Calculated properties

Q: What does DFT (PBEsol) give for cubic zinc-blende Al0.75Sc0.25N with 2.08% of the cations substituted by Zn and 2.08% by Zr (stress-free, one quasi-random Al34Sc12ZrZnN48 cell) (remark: not checked against measurements)?
A: The lattice constant a is 4.510 Å.